| Compound | Symmetry | System | Theory | Remark | Result |
|---|---|---|---|---|---|
| Nb2CAl | R-3m | - | GGA-PBE | - | mean atomic volume 14.9 Å³ per atom |
| hexagonal-diamond Ge | - | -2.4% biaxial strain in the (0001) plane | Tersoff (force field) | - | softest optical mode frequency at q = 0 (negative if unstable) 116.3 1/cm |
| MnFeCo₃Ni₃ | R-3m | -0.8% biaxial strain in the (0001) plane | r²SCAN | - | calculated Eg 0.00 eV |
| MgZn₃O₄ | P3m1 | -0.5% biaxial strain in the (0001) plane | r²SCAN | - | lattice parameter a 3.235 Å; c lattice constant 10.42 Å; crystallographic density Dx 5.002 g/cm^3; average distance from each atom to its closest neighbor 1.969 Å; shortest Zn–neighbor distance in the first coordination shell 1.970 Å; maximum first-shell Zn–neighbour separation r_max 1.984 Å |
| SrLaZnSbO₆ | F-43m | - | GGA-PBEsol | without LO-TO splitting | ω_max(Γ) 760 1/cm |
| WMoP₂Cl₂ | P-6m2 | at 3 GPa | PBE+D3(BJ) | - | lattice parameter a 2.984 Å; c lattice constant 12.52 Å; crystallographic density Dx 7.095 g/cm^3; average distance from each atom to its closest neighbor 2.484 Å; shortest P–neighbor distance in the first coordination shell 2.454 Å; maximum first-shell P–neighbour separation r_max 2.454 Å |
| RuNiGe2 | P21 | - | DFT-LDA | doubtful: it includes the strain energy of another functional's geometry | heat of formation -0.29 eV atom⁻¹ |
| O3-NaTiO₂ | - | - | GGA-PBEsol | - | mean atomic volume 10.4 Å³ per atom |
| W₂MoS₃Se₃ | - | 2D sheet, -1.2% uniaxial strain in its plane, at right angles to a shortest lattice vector | GGA-PBEsol | doubtful | ionization energy 5.32 eV |
| AlB2-type VB₂ | P6/mmm | -2% biaxial strain in the (0001) plane | BLYP | - | softest optical mode frequency at q = 0 (negative if unstable) 433.2 1/cm |
| Ta₂S₅ | Cmmm | - | MACE-MPA-0 (machine-learned potential) | - | mean atomic volume 24.8 Å³ per atom |
| CdAl | Fd-3m | - | GGA-PBEsol | - | softest optical mode frequency at q = 0 (negative if unstable) 96.48 1/cm |
| Ag₂H₂PCl | Pm | - | PBE+D3(BJ) | - | heat of formation 0.13 eV atom⁻¹ |
| Si₆C₅Ge | Cm | - | GGA-PBE | - | lattice parameter a 17.00 Å; cell parameter along the b axis 3.165 Å; c lattice constant 5.665 Å; crystallographic density Dx 3.474 g/cm^3; average distance from each atom to its closest neighbor 1.935 Å; angle β between the conventional lattice vectors a and c 109.2 degrees |
| RuSi | P2₁3 | on the lattice of CoSi | SCAN | - | calculated minimum direct energy gap 0.324 eV |
| Hg₂MgZn₃Se₆ | P1 | P1 order with 43% unlike pairs | PET-MAD-S 1.6 (machine-learned potential) | - | mean atomic volume 25.4 Å³ per atom |